r²SCAN+rVV10 predicts that Ba₃Ag₃InTe₆ [No. 36] has an elastic constant C11 of 74.3 GPa, an elastic constant C12 of 26.9 GPa, an elastic constant C13 of 23.7 GPa, an elastic constant C22 of 60.2 GPa, an elastic constant C23 of 23.4 GPa and an elastic constant C33 of 41.5 GPa.